{"formula": "LaNiGe3", "sg": "I4mm", "xc": "DFT-r2SCAN", "line resistivity at 8 nm linewidth and 300 K (square cross-section, r2SCAN) [uOhm cm]": 24.4}